Simulation summary

Q: What does TPSS give for Zr₂SrBaO₆ (space group P4/mmm)?
A: The conduction-band effective mass is 0.50 m₀.

Task: estimate the DFT (PBE) result for TiSiC₂ (space group P6₃mc) (-1% biaxial strain in the (0001) plane).
Answer: conduction-band effective mass 0.36 m₀

Task: estimate the DFT (PBEsol) result for Ga₂InN₃ (space group I-4m2) (+2% uniaxial strain along [001], other dimensions held).
Answer: conduction-band effective mass 0.07 m₀

Q: What does DFT (PBE) give for TiBa₂Si₂O₈ (space group P4bm) (+3% biaxial strain in the (001) plane) (remark: doubtful)?
A: The conduction-band effective mass is 3.12 m₀.

Task: estimate the SCAN result for PbF2 (space group Fm-3m).
Answer: conduction-band effective mass 0.73 m₀

Q: What does DFT (PBE) give for BaCaOSe (space group P4/mmm) (at 1.5 GPa)?
A: The conduction-band effective mass is 0.39 m₀.

Q: What does DFT (PBE) give for AgNaCl₂ (space group P4/mmm)?
A: The conduction-band effective mass is 0.31 m₀.

Task: estimate the MS2 result for YLaO₃ (space group R-3c).
Answer: conduction-band effective mass 1.12 m₀

Q: What does WC give for Al₂GaInO₆ (space group Cm)?
A: The conduction-band effective mass is 0.29 m₀.

Task: estimate the PBE+rVV10L result for InScY₆N₈ (space group P2/m).
Answer: conduction-band effective mass 0.23 m₀

Task: estimate the DFT (PBEsol) result for BeCaO2 (space group I-42d) (remark: doubtful).
Answer: conduction-band effective mass 2.83 m₀

Q: What does DFT-LDA give for H2TaNbO6 (space group R-3)?
A: The conduction-band effective mass is 0.51 m₀.

Task: estimate the DFT (PBE) result for CdB2ZrO6 (space group R-3).
Answer: conduction-band effective mass 0.66 m₀

Task: estimate the DFT (PBE) result for Mg₃PAs (space group Cmme).
Answer: conduction-band effective mass 0.29 m₀

Q: What does DFT (PBE) give for GaLaO₃ (space group Imma) (+1.5% uniaxial strain along [001], other dimensions held)?
A: The conduction-band effective mass is 0.40 m₀.

Q: What does DFT-LDA give for ScGaBN₃ (space group Amm2)?
A: The conduction-band effective mass is 0.43 m₀.

Task: estimate the DFT (PBE) result for ordered Mg₀.₂Zn₀.₈S (space group R3m).
Answer: conduction-band effective mass 0.18 m₀

Q: What does DFT (PBE) give for LaSc2LuO6 (space group R32)?
A: The conduction-band effective mass is 0.69 m₀.

Task: estimate the mBJ result for ordered Sn₀.₅Ge₀.₅S₂ (space group P-3m1).
Answer: conduction-band effective mass 0.51 m₀

Task: estimate the DFT (PBE) result for ZrSiC₂ (space group P3m1) (remark: doubtful).
Answer: conduction-band effective mass 0.63 m₀

Task: estimate the DFT (PBEsol) result for MgZnSe2 (space group Cm).
Answer: conduction-band effective mass 0.14 m₀

Q: What does DFT (PBE) give for ordered Sc₀.₅In₀.₅N (space group Pmm2) (+0.75% biaxial strain in the (001) plane)?
A: The conduction-band effective mass is 0.22 m₀.

Task: estimate the SCAN result for In2Al3P3As2 (space group R3m) (+0.8% biaxial strain in the (0001) plane).
Answer: conduction-band effective mass 0.36 m₀

Task: estimate the PBE+D3 result for NaLuSSe (space group I4₁md).
Answer: conduction-band effective mass 0.36 m₀

Task: estimate the DFT (PBEsol) result for SnCs₄TeS₃ (space group Imm2) (Cm order with 33% unlike pairs).
Answer: conduction-band effective mass 0.64 m₀

Task: estimate the DFT (PBEsol) result for half-Heusler FeTaSb (-1% biaxial strain in the (001) plane) (remark: doubtful).
Answer: conduction-band effective mass 0.32 m₀

Task: estimate the DFT (PBEsol) result for Al₂GaAs₃ (space group I-4m2) (-1% uniaxial strain along [001]).
Answer: conduction-band effective mass 0.10 m₀

Task: estimate the DFT-LDA result for GaAl2PAs2 (space group P3m1) (+0.75% uniaxial strain along [0001]).
Answer: conduction-band effective mass 0.08 m₀

Q: What does DFT (PBEsol) give for InGaO3 (space group R32)?
A: The conduction-band effective mass is 0.16 m₀.

Q: What does GLLB-SC give for ordered Hf₀.₅Zr₀.₅O₂ (space group Cmmm) (+1.5% biaxial strain in the (001) plane) (remark: doubtful)?
A: The conduction-band effective mass is 1.00 m₀.

Task: estimate the PW91 result for SnPb₄Te₅ (space group C2/m) (remark: doubtful).
Answer: conduction-band effective mass 0.13 m₀

Q: What does DFT (PBEsol) give for 4H-SiC (space group P6₃mc) (+1.6% uniaxial strain along [1-100]) (remark: doubtful: the result may have an error that comes from the set-up or the analysis)?
A: The conduction-band effective mass is 0.34 m₀.
Experimentally, unstrained SiC (4H, P63mc) has an electron mass of 0.36 m_e (conductivity).